DFT results

* AuPdTeO$_6$ [C2/c]: DFT (r2SCAN) per-axis rms displacement of Pd atoms from equilibrium at 298 K 0.065 Å, per-axis rms displacement of Au atoms from equilibrium at 298 K 0.072 Å, per-axis rms displacement of Te atoms from equilibrium at 298 K 0.065 Å, per-axis rms displacement of O atoms from equilibrium at 298 K 0.087 Å
* CdMgSeS [P3m1]: r2SCAN+rVV10 per-axis rms displacement of Mg atoms from equilibrium at 298 K 0.123 Å, per-axis rms displacement of Cd atoms from equilibrium at 298 K 0.141 Å, per-axis rms displacement of Se atoms from equilibrium at 298 K 0.126 Å, per-axis rms displacement of S atoms from equilibrium at 298 K 0.114 Å
* δ-tungsten monocarbide: DFT (r2SCAN) per-axis rms displacement of W atoms from equilibrium at 298 K 0.035 Å, per-axis rms displacement of C atoms from equilibrium at 298 K 0.053 Å
* CuAg$_2$F$_6$ [P2$_1$/c]: DFT (r2SCAN) per-axis rms displacement of Ag atoms from equilibrium at 298 K 0.106 Å, per-axis rms displacement of Cu atoms from equilibrium at 298 K 0.098 Å, per-axis rms displacement of F atoms from equilibrium at 298 K 0.139 Å
* SnCr$_2$SrO$_6$ [R3]: r2SCAN+U per-axis rms displacement of Sr atoms from equilibrium at 298 K 0.076 Å, per-axis rms displacement of Cr atoms from equilibrium at 298 K 0.055 Å, per-axis rms displacement of Sn atoms from equilibrium at 298 K 0.056 Å, per-axis rms displacement of O atoms from equilibrium at 298 K 0.072 Å
* ZrTaVO6 [P42nm]: r2SCAN+U per-axis rms displacement of Zr atoms from equilibrium at 298 K 0.069 Å, per-axis rms displacement of Ta atoms from equilibrium at 298 K 0.062 Å, per-axis rms displacement of V atoms from equilibrium at 298 K 0.061 Å, per-axis rms displacement of O atoms from equilibrium at 298 K 0.078 Å
* AlAgSeS [I2$_1$2$_1$2$_1$]: DFT (r2SCAN) per-axis rms displacement of Ag atoms from equilibrium at 298 K 0.178 Å, per-axis rms displacement of Al atoms from equilibrium at 298 K 0.107 Å, per-axis rms displacement of Se atoms from equilibrium at 298 K 0.119 Å, per-axis rms displacement of S atoms from equilibrium at 298 K 0.115 Å
* Ba2CrN3 [P-1]: DFT (r2SCAN) per-axis rms displacement of Ba atoms from equilibrium at 298 K 0.095 Å, per-axis rms displacement of Cr atoms from equilibrium at 298 K 0.072 Å, per-axis rms displacement of N atoms from equilibrium at 298 K 0.100 Å
* MgSrBaTeO$_6$ [F-43m]: DFT (r2SCAN) per-axis rms displacement of Ba atoms from equilibrium at 298 K 0.067 Å, per-axis rms displacement of Sr atoms from equilibrium at 298 K 0.093 Å, per-axis rms displacement of Mg atoms from equilibrium at 298 K 0.071 Å, per-axis rms displacement of Te atoms from equilibrium at 298 K 0.051 Å, per-axis rms displacement of O atoms from equilibrium at 298 K 0.095 Å
* skutterudite IrP3 [Im-3]: DFT (r2SCAN) per-axis rms displacement of Ir atoms from equilibrium at 298 K 0.046 Å, per-axis rms displacement of P atoms from equilibrium at 298 K 0.056 Å
* SrCaCoP$_2$O$_8$ [P-1]: r2SCAN+U per-axis rms displacement of Sr atoms from equilibrium at 298 K 0.096 Å, per-axis rms displacement of Ca atoms from equilibrium at 298 K 0.089 Å, per-axis rms displacement of Co atoms from equilibrium at 298 K 0.085 Å, per-axis rms displacement of P atoms from equilibrium at 298 K 0.075 Å, per-axis rms displacement of O atoms from equilibrium at 298 K 0.100 Å
* ScLiGeO$_4$ [Pnma]: DFT (r2SCAN) per-axis rms displacement of Li atoms from equilibrium at 298 K 0.171 Å, per-axis rms displacement of Sc atoms from equilibrium at 298 K 0.068 Å, per-axis rms displacement of Ge atoms from equilibrium at 298 K 0.067 Å, per-axis rms displacement of O atoms from equilibrium at 298 K 0.087 Å
* zinc diphosphide [Pna2$_1$]: DFT (r2SCAN) per-axis rms displacement of Zn atoms from equilibrium at 298 K 0.091 Å, per-axis rms displacement of P atoms from equilibrium at 298 K 0.079 Å
* RhGaF$_6$ [R-3]: DFT (r2SCAN) per-axis rms displacement of Ga atoms from equilibrium at 298 K 0.068 Å, per-axis rms displacement of Rh atoms from equilibrium at 298 K 0.063 Å, per-axis rms displacement of F atoms from equilibrium at 298 K 0.093 Å
* HfSrGeO$_5$ [C2/c]: DFT (r2SCAN) per-axis rms displacement of Sr atoms from equilibrium at 298 K 0.114 Å, per-axis rms displacement of Hf atoms from equilibrium at 298 K 0.066 Å, per-axis rms displacement of Ge atoms from equilibrium at 298 K 0.066 Å, per-axis rms displacement of O atoms from equilibrium at 298 K 0.091 Å
* VSnO$_4$ [I4$_1$md]: r2SCAN+U per-axis rms displacement of Sn atoms from equilibrium at 298 K 0.058 Å, per-axis rms displacement of V atoms from equilibrium at 298 K 0.072 Å, per-axis rms displacement of O atoms from equilibrium at 298 K 0.072 Å
* NZP-type SrTi$_4$P$_6$O$_{24}$: DFT (r2SCAN) per-axis rms displacement of Sr atoms from equilibrium at 298 K 0.168 Å, per-axis rms displacement of Ti atoms from equilibrium at 298 K 0.068 Å, per-axis rms displacement of P atoms from equilibrium at 298 K 0.069 Å, per-axis rms displacement of O atoms from equilibrium at 298 K 0.103 Å
* fluorite-type nickel disilicide: DFT (r2SCAN) per-axis rms displacement of Ni atoms from equilibrium at 298 K 0.070 Å, per-axis rms displacement of Si atoms from equilibrium at 298 K 0.070 Å
* Sm$_2$C$_3$N$_6$ [C2/m]: DFT (r2SCAN) per-axis rms displacement of Sm atoms from equilibrium at 298 K 0.073 Å, per-axis rms displacement of C atoms from equilibrium at 298 K 0.086 Å, per-axis rms displacement of N atoms from equilibrium at 298 K 0.098 Å
* Zn3TeS2 [Cc]: DFT (r2SCAN) per-axis rms displacement of Zn atoms from equilibrium at 298 K 0.109 Å, per-axis rms displacement of Te atoms from equilibrium at 298 K 0.094 Å, per-axis rms displacement of S atoms from equilibrium at 298 K 0.093 Å
* YIrSi [Pnma]: DFT (r2SCAN) per-axis rms displacement of Y atoms from equilibrium at 298 K 0.070 Å, per-axis rms displacement of Ir atoms from equilibrium at 298 K 0.066 Å, per-axis rms displacement of Si atoms from equilibrium at 298 K 0.073 Å
* Zr$_3$Lu$_4$O$_{12}$ [P1]: DFT (r2SCAN) per-axis rms displacement of Lu atoms from equilibrium at 298 K 0.065 Å, per-axis rms displacement of Zr atoms from equilibrium at 298 K 0.062 Å, per-axis rms displacement of O atoms from equilibrium at 298 K 0.077 Å
* SnCa$_2$SrSe$_4$ [P2/m]: r2SCAN+rVV10 per-axis rms displacement of Sr atoms from equilibrium at 298 K 0.097 Å, per-axis rms displacement of Ca atoms from equilibrium at 298 K 0.101 Å, per-axis rms displacement of Sn atoms from equilibrium at 298 K 0.131 Å, per-axis rms displacement of Se atoms from equilibrium at 298 K 0.100 Å
* Al$_{13}$Cr$_4$Si$_4$ [F-43m]: DFT (r2SCAN) per-axis rms displacement of Cr atoms from equilibrium at 298 K 0.057 Å, per-axis rms displacement of Al atoms from equilibrium at 298 K 0.085 Å, per-axis rms displacement of Si atoms from equilibrium at 298 K 0.070 Å